Computed values

the first transition state in the aqueous cleavage of the Si-N bond of Si(OH)3-N(CH3)2 (a cluster model of SiCN) by water (helped by H3PO4), 3 further explicit waters, etchant at 1 mol/L, associative path; at this point: Si-O forms / B3LYP-D4/C-PCM / Si–N(leaving group) distance: 1.892 Å / imaginary frequency magnitude: 154 1/cm / Si···O distance for the bond being formed: 2.297 Å / angle of the bond being formed to the leaving-group bond: 177 degrees
first transition state in the aqueous cleavage of the Si-N bond of Si(OH)2F-NHSiH3 (a cluster model of silicon nitride) by water, 3 further explicit waters, in pure water, associative path; at this point: Si-O forms / B3LYP-D4/C-PCM / Si–N(leaving group) distance: 1.714 Å / imaginary frequency magnitude: 115 1/cm / Si···O distance for the bond being formed: 2.288 Å / angle of the bond being formed to the leaving-group bond: 83 degrees
the second intermediate in the aqueous cleavage of the Si-N bond of Si(OH)3-NHSiH3 (a cluster model of silicon nitride) by OH⁻, 3 further explicit waters, etchant at 1 mol/L, associative path; at this point: adduct / B3LYP-D4/C-PCM / Si–N(leaving group) distance: 2.089 Å
first intermediate in the aqueous cleavage of the Si-N bond of Si(NHSiH3)2(OH)-NHSiH3 (a cluster model of silicon nitride) by water (helped by ethylenediamine), 3 further explicit waters, etchant at 1 mol/L, associative path; at this point: adduct / B3LYP-D4/C-PCM / Si–N(leaving group) distance: 1.740 Å
the second transition state in the aqueous cleavage of the Si-N bond of Si(NH2)2F-NHSiH3 (a cluster model of silicon nitride) by H3PO4, 6 further explicit waters, etchant at 1 mol/L, associative path; at this point: H transfer / B3LYP-D4/C-PCM / Si–N(leaving group) distance: 1.717 Å / imaginary frequency magnitude: 292 1/cm
third TS of H₂F₃⁻-induced Si–N bond scission in aqueous SiF₃-N(SiH₃)₂ (a molecular model of silicon nitride), 3 further explicit waters, etchant at 1 mol/L, associative path; at this point: 3 H transfers / B3LYP-D4/C-PCM / Si–N(leaving group) distance: 1.906 Å / imaginary frequency magnitude: 274 1/cm
product complex of the gas-phase reaction Ru(cyclo[CHCHCHCHN])(EtCp) + SiH(NH2)3 → RuH(EtCp) + Si(NH2)3(cyclo[NCHCHCHCH]), singlet; second reactant: a molecular model of a hydride on nitride; surface modeled: silicon nitride / ωB97X-D3(BJ) / d(Si–N) for the bond formed by the reaction: 1.74 Å / Si-N Mayer bond order (bond formed by the reaction): 0.97
the third transition state in the aqueous cleavage of the Si-N bond of Si(NH2)3-NH2 (a cluster model of silicon nitride) by HF2⁻ with NH4⁺, 3 further explicit waters, etchant at 1 mol/L, its parts already together, associative path; at this point: Si-N breaks / B3LYP-D4/C-PCM / Si–N(leaving group) distance: 3.085 Å / imaginary frequency magnitude: 94 1/cm
fifth transition state in the aqueous cleavage of the Si-N bond of Si(NH2)2F-N(SiH3)2 (a cluster model of silicon nitride) by H3PO4, 3 further explicit waters, etchant at 1 mol/L, associative path; at this point: 2 H transfers / B3LYP-D4/C-PCM / Si–N(leaving group) distance: 1.892 Å / imaginary frequency magnitude: 530 1/cm
fifth transition state in the aqueous cleavage of the Si-N bond of Si(NH2)2F-NHSiH3 (a cluster model of silicon nitride) by H3PO4, 2 further explicit waters, etchant at 1 mol/L, associative path; at this point: H transfer / B3LYP-D4/C-PCM / Si–N(leaving group) distance: 1.868 Å / imaginary frequency magnitude: 526 1/cm
the third intermediate in the aqueous cleavage of the Si-N bond of SiF3-NHSi(OH)3 (a cluster model of silicon nitride) by OH⁻, 3 further explicit waters, etchant at 1 mol/L, associative path; at this point: adduct / B3LYP-D4/C-PCM / Si–N(leaving group) distance: 2.054 Å
first intermediate in the aqueous cleavage of the Si-N bond of Si(NH2)(OH)2-NH2 (a cluster model of silicon nitride) by F⁻, 3 further explicit waters, etchant at 1 mol/L, associative path; at this point: adduct / B3LYP-D4/C-PCM / Si–N(leaving group) distance: 1.760 Å / silicon–fluorine distance in the new bond: 1.771 Å / entering group–reaction centre–leaving group bond angle: 88 degrees